Calculated properties

| formula | symmetry | theory | result |
|---|---|---|---|
| SnBi2Sb2 | P-3m1 | DFT-r2SCAN | resistivity times mean free path 64.2 10⁻¹⁶ Ω m²; resistivity times mean free path, along the best axis 60.3 10⁻¹⁶ Ω m²; resistivity times mean free path, along the worst axis 73.8 10⁻¹⁶ Ω m²; spin polarisation of the current, negative for the minority spin 0.00 % |
| FeCo3Ni4 | I4/mmm | DFT-r2SCAN | resistivity times mean free path 8.7 10⁻¹⁶ Ω m²; resistivity times mean free path, along the best axis 8.5 10⁻¹⁶ Ω m²; resistivity times mean free path, along the worst axis 8.8 10⁻¹⁶ Ω m²; spin polarisation of the current, negative for the minority spin 65 % |
| Ge4S5 | P-3m1 | DFT-PBEsol | resistivity times mean free path 28.0 10⁻¹⁶ Ω m²; resistivity times mean free path, along the best axis 22.6 10⁻¹⁶ Ω m²; resistivity times mean free path, along the worst axis 52.8 10⁻¹⁶ Ω m²; spin polarisation of the current, negative for the minority spin 0.00 % |
| FeZn3 | R-3m | DFT-r2SCAN | resistivity times mean free path 26.5 10⁻¹⁶ Ω m²; resistivity times mean free path, along the best axis 24.3 10⁻¹⁶ Ω m²; resistivity times mean free path, along the worst axis 32.5 10⁻¹⁶ Ω m²; spin polarisation of the current, negative for the minority spin 33 % |
| VRu2Rh8Ir | P4/mmm | DFT-r2SCAN | resistivity times mean free path 6.8 10⁻¹⁶ Ω m²; resistivity times mean free path, along the best axis 5.8 10⁻¹⁶ Ω m²; resistivity times mean free path, along the worst axis 10.5 10⁻¹⁶ Ω m²; spin polarisation of the current, negative for the minority spin 0.00 % |
| Sr4La5C18 | P4/mmm | DFT-r2SCAN | resistivity times mean free path 23.1 10⁻¹⁶ Ω m²; resistivity times mean free path, along the best axis 14.9 10⁻¹⁶ Ω m²; resistivity times mean free path, along the worst axis 32.0 10⁻¹⁶ Ω m²; spin polarisation of the current, negative for the minority spin 0.00 % |
| Y6C2O2N | P-3m1 | DFT-r2SCAN | resistivity times mean free path 27.4 10⁻¹⁶ Ω m²; resistivity times mean free path, along the best axis 20.1 10⁻¹⁶ Ω m²; resistivity times mean free path, along the worst axis 96.9 10⁻¹⁶ Ω m²; spin polarisation of the current, negative for the minority spin 1 % |
| Ti3Mo5Rh2 | P4/mmm | DFT-r2SCAN | resistivity times mean free path 12.5 10⁻¹⁶ Ω m²; resistivity times mean free path, along the best axis 9.9 10⁻¹⁶ Ω m²; resistivity times mean free path, along the worst axis 25.4 10⁻¹⁶ Ω m²; spin polarisation of the current, negative for the minority spin 0.00 % |
| Cu5Al9TiS20 | C2/m | DFT-r2SCAN | resistivity times mean free path 30.5 10⁻¹⁶ Ω m²; resistivity times mean free path, along the best axis 24.6 10⁻¹⁶ Ω m²; resistivity times mean free path, along the worst axis 51.1 10⁻¹⁶ Ω m²; spin polarisation of the current, negative for the minority spin 0.00 % |
| Hf4Al3SiC7 | P3m1 | DFT-r2SCAN | resistivity times mean free path 45.0 10⁻¹⁶ Ω m²; resistivity times mean free path, along the best axis 30.1 10⁻¹⁶ Ω m²; spin polarisation of the current, negative for the minority spin 0.00 % |
| FeCo2Si6 | P-3m1 | DFT-r2SCAN | resistivity times mean free path 11.8 10⁻¹⁶ Ω m²; resistivity times mean free path, along the best axis 10.8 10⁻¹⁶ Ω m²; resistivity times mean free path, along the worst axis 14.6 10⁻¹⁶ Ω m²; spin polarisation of the current, negative for the minority spin 0.00 % |
| Ca2Th4P5 | P-3m1 | DFT-r2SCAN | resistivity times mean free path 25.2 10⁻¹⁶ Ω m²; resistivity times mean free path, along the best axis 18.3 10⁻¹⁶ Ω m²; resistivity times mean free path, along the worst axis 102.4 10⁻¹⁶ Ω m²; spin polarisation of the current, negative for the minority spin 0.00 % |
| Ga3Al4 | R-3m | DFT-r2SCAN | resistivity times mean free path 7.4 10⁻¹⁶ Ω m²; resistivity times mean free path, along the best axis 6.9 10⁻¹⁶ Ω m²; resistivity times mean free path, along the worst axis 8.6 10⁻¹⁶ Ω m²; spin polarisation of the current, negative for the minority spin 0.00 % |
| MgTa7O12 | R3 | DFT-PBEsol | resistivity times mean free path 60.1 10⁻¹⁶ Ω m²; resistivity times mean free path, along the best axis 46.1 10⁻¹⁶ Ω m²; resistivity times mean free path, along the worst axis 153.6 10⁻¹⁶ Ω m²; spin polarisation of the current, negative for the minority spin 0.00 % |
| LiY2Mg2AlB12 | Pnma | DFT-r2SCAN | resistivity times mean free path 32.0 10⁻¹⁶ Ω m²; resistivity times mean free path, along the best axis 13.4 10⁻¹⁶ Ω m²; resistivity times mean free path, along the worst axis 119.1 10⁻¹⁶ Ω m²; spin polarisation of the current, negative for the minority spin 0.00 % |
| CdIn | I41md | DFT-r2SCAN | resistivity times mean free path 11.9 10⁻¹⁶ Ω m²; resistivity times mean free path, along the best axis 11.6 10⁻¹⁶ Ω m²; resistivity times mean free path, along the worst axis 12.6 10⁻¹⁶ Ω m²; spin polarisation of the current, negative for the minority spin 0.00 % |